At the HISS level, Y2VFeO2Se4 (C2/m) (remark: doubtful: the cell isn't fully relaxed) shows a theoretical E_gap of 0.0 eV.
According to Tersoff (force field), ordered Ge0.125Si0.875 (I-42m, No. 121) ((001)-plane biaxial strain: +3%) has a mean atomic volume of 21 Å^3/atom.
At the r2SCAN meta-GGA level, Co2Sn2Ge (P-3m1) (remark: without LO-TO splitting) shows a highest Γ-point phonon frequency of 204 cm-1.
At the AM05 level, Ag2Rh5 (I4/mmm, No. 139) ([001] axis strained uniaxially by +3%) shows a D(E) averaged from about 0.2 eV below to about 0.2 eV above E_F of 1.183 states/eV per atom.